Calculated properties

[r2SCAN] V on a CdSe (000-1) substrate: interfacial energy γ = 0.0768 J m⁻²
[r2SCAN] Er on SiGe(001): interfacial energy γ = -3.00 J m⁻²
[r2SCAN] gold–osmium interface: interface energy = 1.50 J m⁻², W_sep = 2.59 J m⁻²
[r2SCAN] TiAl on InGaAs2(110): interfacial energy γ = 0.357 J m⁻²
[r2SCAN] CoSi on a Si (111) substrate: interfacial energy γ = 1.52 J m⁻²
[r2SCAN] TiN on Si(110): interfacial energy γ = 1.94 J m⁻²
[r2SCAN] W5Si3 on a Si (111) substrate: interfacial energy γ = 1.38 J m⁻²
[r2SCAN] C49-TiSi2 on a GaSb (110) substrate: interfacial energy γ = 0.834 J m⁻²
[r2SCAN] TiN on a CdTe (110) substrate: interfacial energy γ = 1.54 J m⁻²
[r2SCAN] Y3Si5 on AlSb(001): interfacial energy γ = 0.385 J m⁻²
[r2SCAN] W on a Cd2SeTe (110) substrate: interfacial energy γ = 2.01 J m⁻²
[r2SCAN] ZrSi2 on a Si (110) substrate: interfacial energy γ = 1.32 J m⁻²